| Formula | Space group | Method | Result |
|---|---|---|---|
| Mo2Pt | I4_1/amd | r²SCAN | principal EFG component V_zz at the Pt site -4.04 ×10²¹ V/m²; Pt-site field-gradient asymmetry parameter 0.42 |
| CsLiHgS2 | Cmme | r2SCAN+rVV10 | principal EFG component V_zz at the Hg site -75.7 ×10²¹ V/m²; Hg-site field-gradient asymmetry parameter 0.17; Hg quadrupolar coupling constant C_Q (absolute value) 708 MHz; position of the highest-frequency peak in the mercury NQR spectrum 356 MHz |
| K2AgCuF6 | Fm-3m | r2SCAN+U | principal EFG component V_zz at the K site -0.04 ×10²¹ V/m²; K-site field-gradient asymmetry parameter 0.03; K quadrupolar coupling constant C_Q (absolute value) 0.058 MHz; position of the highest-frequency peak in the potassium NQR spectrum 0.029 MHz; principal EFG component V_zz at the Ag site -0.32 ×10²¹ V/m² |
| Sc2CuAu | P4/mmm | r²SCAN | principal EFG component V_zz at the Au site 8.56 ×10²¹ V/m²; Au-site field-gradient asymmetry parameter 0.00; Au quadrupolar coupling constant C_Q (absolute value) 113 MHz; position of the highest-frequency peak in the gold NQR spectrum 56.6 MHz |
| LiAg2IrF8 | P2/m | r2SCAN+rVV10 | principal EFG component V_zz at the Ag site -3.35 ×10²¹ V/m² |
| BaAuSn | Imm2 | r²SCAN | principal EFG component V_zz at the Au site 47.6 ×10²¹ V/m²; Au-site field-gradient asymmetry parameter 0.12; Au quadrupolar coupling constant C_Q (absolute value) 630 MHz; position of the highest-frequency peak in the gold NQR spectrum 316 MHz |
| Ca12Zn5In | Immm | r²SCAN | principal EFG component V_zz at the In site -5.00 ×10²¹ V/m²; In-site field-gradient asymmetry parameter 0.49; In quadrupolar coupling constant C_Q (absolute value) 93.4 MHz; position of the highest-frequency peak in the indium NQR spectrum 15.3 MHz |
| LaNiIr2Al4 | R-3m | r²SCAN | principal EFG component V_zz at the Ir site 2.66 ×10²¹ V/m²; Ir-site field-gradient asymmetry parameter 0.00; Ir quadrupolar coupling constant C_Q (absolute value) 52.5 MHz; position of the highest-frequency peak in the iridium NQR spectrum 26.3 MHz |
| CsHgScCl6 | P312 | r2SCAN+rVV10 | principal EFG component V_zz at the Hg site 2.06 ×10²¹ V/m²; Hg-site field-gradient asymmetry parameter 0.00 |
| KHgCo2Cl8 | P-1 | r2SCAN+U+rVV10 | principal EFG component V_zz at the Hg site 8.56 ×10²¹ V/m²; Hg-site field-gradient asymmetry parameter 0.59 |
| Rh3PtSn4 | Pm | r²SCAN | principal EFG component V_zz at the Pt site -22.9 ×10²¹ V/m²; Pt-site field-gradient asymmetry parameter 0.06 |
| BaIrCuZn | R3m | r²SCAN | principal EFG component V_zz at the Ir site 24.8 ×10²¹ V/m²; Ir-site field-gradient asymmetry parameter 0.00 |
| NiPd4Pt | P2/m | r²SCAN | principal EFG component V_zz at the Pt site 1.48 ×10²¹ V/m²; Pt-site field-gradient asymmetry parameter 0.50 |
| BaPdPt2Si2 | P-3m1 | r²SCAN | principal EFG component V_zz at the Pt site 6.28 ×10²¹ V/m²; Pt-site field-gradient asymmetry parameter 0.00 |
| Ba2CaPt | Pnna | r²SCAN | principal EFG component V_zz at the Pt site 6.79 ×10²¹ V/m²; Pt-site field-gradient asymmetry parameter 0.38 |
| RbAg2IrCl6 | R-3 | r2SCAN+rVV10 | principal EFG component V_zz at the Ir site 0.66 ×10²¹ V/m²; Ir-site field-gradient asymmetry parameter 0.00; Ir quadrupolar coupling constant C_Q (absolute value) 13.0 MHz; position of the highest-frequency peak in the iridium NQR spectrum 6.48 MHz |
| HgGa2Te3Se | P1 | r2SCAN+rVV10 | principal EFG component V_zz at the Hg site 5.37 ×10²¹ V/m²; Hg-site field-gradient asymmetry parameter 0.99; Hg quadrupolar coupling constant C_Q (absolute value) 50.2 MHz; position of the highest-frequency peak in the mercury NQR spectrum 29.0 MHz |
| LaAuGa3 | I-4m2 | r²SCAN | principal EFG component V_zz at the Au site -18.2 ×10²¹ V/m²; Au-site field-gradient asymmetry parameter 0.00 |
| Ti6IrPt5 | C2/m | r²SCAN | principal EFG component V_zz at the Ir site 5.44 ×10²¹ V/m²; Ir-site field-gradient asymmetry parameter 0.31; Ir quadrupolar coupling constant C_Q (absolute value) 107 MHz; position of the highest-frequency peak in the iridium NQR spectrum 54.5 MHz |
| ScRh2IrB | P4/mmm | r²SCAN | principal EFG component V_zz at the Ir site -20.7 ×10²¹ V/m²; Ir-site field-gradient asymmetry parameter 0.00; Ir quadrupolar coupling constant C_Q (absolute value) 408 MHz; position of the highest-frequency peak in the iridium NQR spectrum 204 MHz; principal EFG component V_zz at the B site -0.30 ×10²¹ V/m² |
| Ni3RhPt4 | I4/mmm | r²SCAN | principal EFG component V_zz at the Pt site -4.29 ×10²¹ V/m²; Pt-site field-gradient asymmetry parameter 0.51 |
| Pd8Pt2Al | C2/m | r²SCAN | principal EFG component V_zz at the Pt site -4.54 ×10²¹ V/m²; Pt-site field-gradient asymmetry parameter 0.05 |
| Hf3Ti2Pt3 | P6_3/mcm | r²SCAN | principal EFG component V_zz at the Hf site -10.6 ×10²¹ V/m²; Hf-site field-gradient asymmetry parameter 0.01; Hf quadrupolar coupling constant C_Q (absolute value) 865 MHz; position of the highest-frequency peak in the hafnium NQR spectrum 185 MHz |
| K3IrF6 | P2_1/c | r²SCAN | principal EFG component V_zz at the Ir site 1.58 ×10²¹ V/m²; Ir-site field-gradient asymmetry parameter 0.63; Ir quadrupolar coupling constant C_Q (absolute value) 31.1 MHz; position of the highest-frequency peak in the iridium NQR spectrum 16.6 MHz |